DFT results

Fe2Pt3Ni [P2/m], (001) surface, 6.6 Å film
functional: RPBE
N(E) within ~0.2 eV of E<sub>F</sub>: 1.093 states/eV per atom
spin polarization around the Fermi energy: -58.05 %
highest spin magnetic moment among all atomic sites: 3.107 μB

HfSnTe3S [#6], 2D slab, 2-layer slab
functional: r²SCAN+rVV10
remark: doubtful
N(E) within ~0.2 eV of E<sub>F</sub>: 0.204 states/eV per atom

TiP-type hafnium phosphide, (11-20) slab, 3.6-Å-thick slab
functional: PBEsol
N(E) within ~0.2 eV of E<sub>F</sub>: 0.427 states/eV per atom

Y2AlSnGe2, (100) film, about 10 Å thick (on the ordered crystal's own axes), with La for the outermost Y
functional: PBEsol
remark: doubtful
N(E) within ~0.2 eV of E<sub>F</sub>: 0.513 states/eV per atom

TiNbCN [P4/mmm]
functional: LDA (VWN)
N(E) within ~0.2 eV of E<sub>F</sub>: 0.378 states/eV per atom
average electron speed at the Fermi level: 7.236 10⁵ m/s

FeCo<sub>2</sub> [P-6m2]
functional: PBEsol
N(E) within ~0.2 eV of E<sub>F</sub>: 1.509 states/eV per atom
spin polarization around the Fermi energy: 15.02 %
highest spin magnetic moment among all atomic sites: 1.646 μB

HfZr<sub>2</sub>N<sub>3</sub> [P-3m1], (10-10) slab, 11.1-Å-thick slab
functional: PBEsol
N(E) within ~0.2 eV of E<sub>F</sub>: 0.388 states/eV per atom

ordered WGe<sub>0.5</sub>Si<sub>1.5</sub> [Amm2], (0 1 0) slab, 9.2-Å-thick slab
functional: PBE+rVV10L
remark: doubtful
N(E) within ~0.2 eV of E<sub>F</sub>: 0.512 states/eV per atom

AuCuSn<sub>2</sub>, (10-10) surface slab, ~8 Å thick
functional: PW91
N(E) within ~0.2 eV of E<sub>F</sub>: 0.602 states/eV per atom

WSiC2 [R3m], (11-20) surface, 7.8 Å film
functional: PBEsol
N(E) within ~0.2 eV of E<sub>F</sub>: 0.404 states/eV per atom

CoFe [R-3m], (11-20) slab, 8.9-Å-thick slab
functional: LDA
N(E) within ~0.2 eV of E<sub>F</sub>: 1.317 states/eV per atom
spin polarization around the Fermi energy: -50.23 %
highest spin magnetic moment among all atomic sites: 2.813 μB

LiGeSi [R3m], (11-20) slab, 5.8-Å-thick slab
functional: r²SCAN+D3(BJ)-ATM
N(E) within ~0.2 eV of E<sub>F</sub>: 0.237 states/eV per atom

Sb, (0001) film, about 7 Å thick
functional: PBEsol
remark: doubtful
N(E) within ~0.2 eV of E<sub>F</sub>: 0.104 states/eV per atom

Nb<sub>5</sub>Se<sub>2</sub>S<sub>2</sub> [C2/m], (0 0 1) slab, 13.8-Å-thick slab
functional: WC
N(E) within ~0.2 eV of E<sub>F</sub>: 0.591 states/eV per atom

ordered W<sub>0.5</sub>Mo<sub>0.5</sub>N [P-6m2], (11-20) slab, 7.1-Å-thick slab
functional: PBE
N(E) within ~0.2 eV of E<sub>F</sub>: 0.606 states/eV per atom

Hf<sub>2</sub>CN [Pmmn], (0 1 0) slab, 4.5-Å-thick slab
functional: LDA
N(E) within ~0.2 eV of E<sub>F</sub>: 0.311 states/eV per atom

RuCuAl<sub>4</sub> [R-3m], (11-20) slab, 4.1-Å-thick slab
functional: PBE
N(E) within ~0.2 eV of E<sub>F</sub>: 0.754 states/eV per atom

TaC [F-43m], (110) surface, 11.9 Å film
functional: PBEsol
N(E) within ~0.2 eV of E<sub>F</sub>: 0.390 states/eV per atom

Hf<sub>3</sub>Ge<sub>2</sub> [P4/mbm], (1 0 0) slab, 10.6-Å-thick slab
functional: PBEsol
N(E) within ~0.2 eV of E<sub>F</sub>: 0.868 states/eV per atom

AgInBi [Imm2]
functional: r²SCAN
N(E) within ~0.2 eV of E<sub>F</sub>: 0.419 states/eV per atom
average electron speed at the Fermi level: 9.710 10⁵ m/s

TaPbSe<sub>2</sub> [P-6m2]
functional: LDA
N(E) within ~0.2 eV of E<sub>F</sub>: 0.428 states/eV per atom
average electron speed at the Fermi level: 5.091 10⁵ m/s

WMo<sub>6</sub> [R-3]
functional: PBE
N(E) within ~0.2 eV of E<sub>F</sub>: 0.609 states/eV per atom

Au<sub>3</sub>AgIn [P3m1], (11-20) slab, 6.9-Å-thick slab
functional: LDA
remark: doubtful
N(E) within ~0.2 eV of E<sub>F</sub>: 0.405 states/eV per atom

titanium monosilicide [Cmmm], (0 1 0) slab, 8.4-Å-thick slab
functional: PBE
N(E) within ~0.2 eV of E<sub>F</sub>: 0.892 states/eV per atom